Relaxed structures from a DFT study of Sn at the Σ7 (0001) twist grain boundary in hcp Ru

They can include metastable forms and reference structures, such as a clean host or a free molecule. Learned potentials proposed many of the starting structures, and made any amorphous part.

A bicrystal and its third vector (Ru251Sn), relaxed in r2SCAN:
252
Lattice="12.3917 0 -0.0016 -6.1959 10.7316 0.0072 -0.0033 0.0154 25.8581" pbc="T T T"
Ru 8.256 0.004 1.088
Ru 5.586 0.53 1.146
Ru 2.938 1.007 1.146
Ru 2.059 3.585 1.088
Ru -0.608 4.108 1.147
Ru 8.256 7.157 1.096
Ru 0.358 1.551 1.182
Ru 10.041 2.05 1.153
Ru 7.345 2.49 1.179
Ru 4.664 3.125 1.186
Ru 9.132 4.583 1.156
Ru 6.551 5.128 1.187
Ru 3.842 5.626 1.154
Ru 1.146 6.069 1.185
Ru -1.531 6.704 1.187
Ru 5.586 7.685 1.151
Ru 2.937 8.161 1.155
Ru 0.356 8.707 1.189
Ru -2.351 9.205 1.154
Ru -5.048 9.643 1.185
Ru 4.662 10.278 1.186
Ru 1.479 0.497 3.242
Ru 11.212 1.044 3.246
Ru 8.557 1.53 3.247
Ru 5.872 2.047 3.248
Ru 3.225 2.552 3.249
Ru 2.358 5.109 3.248
Ru 4.12 0.006 3.293
Ru 0.583 3.081 3.264
Ru 10.319 3.58 3.292
Ru 7.673 4.074 3.253
Ru 5.016 4.622 3.252
Ru -0.325 5.626 3.251
Ru -2.97 6.133 3.253
Ru 6.779 6.658 3.253
Ru 4.121 7.158 3.298
Ru 1.476 7.651 3.255
Ru -1.18 8.2 3.255
Ru -3.836 8.685 3.255
Ru 5.87 9.201 3.252
Ru 3.226 9.709 3.255
Ru 0.583 10.237 3.256
Ru 8.252 0.004 5.355
Ru 5.596 0.511 5.373
Ru 2.944 1.025 5.38
Ru 0.295 1.536 5.383
Ru 10.02 2.051 5.382
Ru 7.365 2.552 5.382
Ru 4.709 3.075 5.386
Ru 2.057 3.584 5.361
Ru -0.6 4.092 5.375
Ru 9.14 4.604 5.373
Ru 6.488 5.113 5.387
Ru 3.824 5.629 5.375
Ru 1.167 6.129 5.396
Ru -1.488 6.657 5.387
Ru 8.251 7.158 5.36
Ru 5.596 7.665 5.375
Ru 2.945 8.181 5.379
Ru 0.293 8.694 5.393
Ru -2.373 9.207 5.378
Ru -5.027 9.705 5.387
Ru 4.705 10.228 5.389
Ru 1.474 0.504 7.512
Ru 11.197 1.027 7.508
Ru 8.555 1.536 7.542
Ru 5.887 2.047 7.523
Ru 3.24 2.553 7.526
Ru 0.579 3.072 7.545
Ru 10.307 3.581 7.54
Ru 7.663 4.087 7.526
Ru 5.009 4.609 7.528
Ru 2.357 5.119 7.528
Ru -0.311 5.636 7.522
Ru -2.965 6.138 7.541
Ru 6.778 6.65 7.539
Ru 1.468 7.66 7.537
Ru -1.187 8.191 7.528
Ru -3.841 8.689 7.544
Ru 5.885 9.2 7.528
Ru 3.229 9.711 7.543
Ru 0.582 10.229 7.546
Ru 4.118 0.008 7.559
Ru 4.121 7.161 7.557
Ru 8.253 0.006 9.617
Ru 0.298 1.513 9.609
Ru 2.075 3.585 9.586
Ru -0.62 4.108 9.613
Ru 8.251 7.157 9.621
Ru 5.597 0.501 9.661
Ru 2.943 1.036 9.68
Ru 10.025 2.058 9.67
Ru 7.363 2.539 9.66
Ru 4.705 3.084 9.662
Ru 9.144 4.606 9.659
Ru 6.5 5.114 9.663
Ru 3.821 5.634 9.661
Ru 1.16 6.112 9.673
Ru -1.499 6.673 9.656
Ru 5.597 7.659 9.664
Ru 2.95 8.182 9.672
Ru 0.309 8.694 9.667
Ru -2.377 9.213 9.67
Ru -5.032 9.694 9.664
Ru 4.702 10.236 9.656
Ru 11.186 1.022 11.745
Ru 5.829 2.026 11.724
Ru 7.717 4.044 11.731
Ru 5.028 4.669 11.733
Ru 1.504 7.617 11.739
Ru -1.156 8.231 11.73
Ru 5.832 9.192 11.732
Ru 4.127 0.015 11.833
Ru 1.548 0.391 11.773
Ru 8.54 1.538 11.773
Ru 3.319 2.564 11.794
Sn 0.624 3.066 11.849
Ru 10.24 3.611 11.84
Ru 2.392 5.167 11.784
Ru -0.395 5.687 11.761
Ru -2.959 6.144 11.763
Ru 6.794 6.628 11.771
Ru 4.114 7.142 11.828
Ru -3.87 8.687 11.769
Ru 3.255 9.746 11.762
Ru 0.598 10.209 11.776
Ru 8.261 0.022 14.02
Ru -4.136 7.179 14.027
Ru 10.873 0.498 14.142
Ru 1.155 1.09 14.148
Ru 3.861 1.553 14.097
Ru 6.554 2.058 14.111
Ru 9.139 2.601 14.081
Ru 2.108 3.634 14.111
Ru 4.679 4.067 14.121
Ru 7.359 4.697 14.116
Ru -2.342 5.134 14.09
Ru 0.37 5.635 14.125
Ru 2.948 6.175 14.102
Ru 5.598 6.658 14.084
Ru -1.517 7.642 14.126
Ru 1.159 8.269 14.119
Ru 3.857 8.716 14.084
Ru 6.552 9.22 14.12
Ru -3.253 9.754 14.077
Ru -0.597 10.229 14.092
Ru -0.643 3.074 14.162
Ru 4.133 0.021 16.232
Ru 6.789 0.528 16.18
Ru 9.428 1.052 16.196
Ru -0.313 1.55 16.216
Ru 2.375 2.067 16.204
Ru 5.029 2.564 16.187
Ru 7.682 3.111 16.187
Ru -2.07 3.605 16.249
Ru 0.595 4.11 16.205
Ru 3.246 4.634 16.204
Ru 5.888 5.14 16.189
Ru 8.567 5.656 16.187
Ru -1.167 6.143 16.197
Ru 1.488 6.688 16.197
Ru 4.137 7.184 16.236
Ru 6.79 7.681 16.186
Ru -2.96 8.205 16.189
Ru -0.313 8.713 16.19
Ru 2.373 9.231 16.187
Ru 5.024 9.714 16.198
Ru -4.707 10.263 16.195
Ru 8.26 0.024 18.294
Ru 10.912 0.529 18.328
Ru 1.179 1.053 18.336
Ru 3.836 1.556 18.312
Ru 6.5 2.07 18.323
Ru 9.146 2.581 18.321
Ru -0.591 3.096 18.327
Ru 2.069 3.603 18.309
Ru 4.723 4.109 18.332
Ru 7.376 4.632 18.329
Ru -2.361 5.137 18.317
Ru 0.304 5.648 18.329
Ru 2.958 6.16 18.318
Ru 5.607 6.674 18.315
Ru -4.129 7.181 18.301
Ru -1.477 7.686 18.33
Ru 1.179 8.211 18.329
Ru 3.833 8.709 18.319
Ru 6.501 9.223 18.329
Ru -3.239 9.733 18.317
Ru -0.588 10.251 18.316
Ru 4.133 0.026 20.492
Ru 6.788 0.534 20.475
Ru 9.438 1.049 20.477
Ru -0.301 1.558 20.471
Ru 2.366 2.073 20.484
Ru 5.022 2.575 20.464
Ru 7.677 3.099 20.468
Ru -2.065 3.605 20.499
Ru 0.592 4.112 20.481
Ru 3.245 4.627 20.483
Ru 5.896 5.137 20.469
Ru 8.562 5.651 20.481
Ru -1.175 6.153 20.471
Ru 1.482 6.676 20.472
Ru 4.133 7.18 20.498
Ru 6.789 7.687 20.481
Ru -2.953 8.203 20.482
Ru -0.3 8.714 20.468
Ru 2.364 9.228 20.483
Ru 5.022 9.728 20.472
Ru -4.715 10.252 20.471
Ru 8.262 0.027 22.555
Ru 10.907 0.519 22.599
Ru 1.172 1.066 22.606
Ru 3.83 1.553 22.598
Ru 6.513 2.07 22.599
Ru 9.159 2.576 22.604
Ru -0.591 3.104 22.607
Ru 2.066 3.604 22.563
Ru 4.713 4.096 22.604
Ru 7.37 4.644 22.606
Ru -2.366 5.13 22.607
Ru 0.318 5.648 22.605
Ru 2.963 6.154 22.604
Ru 5.605 6.679 22.605
Ru -4.129 7.182 22.563
Ru -1.484 7.675 22.608
Ru 1.172 8.221 22.606
Ru 3.828 8.707 22.608
Ru 6.514 9.223 22.605
Ru -3.233 9.731 22.604
Ru -0.59 10.258 22.606
Ru 6.798 0.553 24.7
Ru 9.449 1.03 24.7
Ru -0.362 1.573 24.673
Ru 2.343 2.074 24.702
Ru 5.04 2.511 24.668
Ru 7.722 3.148 24.672
Ru 0.603 4.134 24.705
Ru 3.255 4.607 24.703
Ru 5.833 5.151 24.673
Ru 8.541 5.652 24.703
Ru -1.154 6.088 24.675
Ru 1.528 6.725 24.674
Ru 6.797 7.706 24.706
Ru -2.944 8.184 24.709
Ru -0.363 8.728 24.673
Ru 2.342 9.23 24.706
Ru 5.043 9.668 24.674
Ru -4.669 10.3 24.672
Ru 4.131 0.028 24.758
Ru -2.067 3.608 24.764
Ru 4.131 7.184 24.766
